Computed values

At the HSE06 level, Sc substituting for Mg in MgAs2 (space group I4122) (1 in 8) (remark: doubtful: it includes the strain energy of another functional's geometry) shows a substitution energy of 0.07 eV.